Calculated properties

r2SCAN predicts that Zr2Pd2AlBi intermetallic in I-42d (remark: signs depend on the cell's orientation) has a piezoelectric stress coefficient (e14) of -0.17 C/m² and a piezoelectric stress coefficient (e36) of -0.09 C/m².